HSE06 hybrid DFT gives Ge in place of Si at the interface of C54-TiSi2(311) on Si(111) (1.3×10¹⁴ per cm²) (remark: an idealized interface; the same calculation in r2SCAN failed its lab check) an n-type Schottky barrier height of 0.41 eV and a p-type Schottky barrier height of 0.74 eV. r2SCAN+rVV10 with HSE06 band edges gives Pm-3m YMg(110) on Pn-3m Cu2O(110) (remark: this method failed a lab check: a barrier's change between two metals on one substrate) a Schottky barrier to the conduction band of 0.36 eV and a Schottky barrier to the valence band of 1.60 eV.